DFT results

tetragonal TiSrO3 in No. 140, Os substitutional on Ti, charge +1, spin 3/2, about C1 symmetry, nucleus: O with 1 Os at 1.95 Å, 1 Ti at 2.00 Å and 2 Sr at 2.69 to 2.78 Å, 1.95 Å from the atom with the most spin by HSE06 (remark: some of the distortion may be the host's own) => ¹⁷O principal hyperfine coupling constant (smallest in magnitude) 5.32 MHz, ¹⁷O HFC principal value Aii (second largest in magnitude) -5.50 MHz, ¹⁷O A-tensor eigenvalue of largest magnitude -5.77 MHz, core-polarisation term of the isotropic ¹⁷O HFCC 5.14 MHz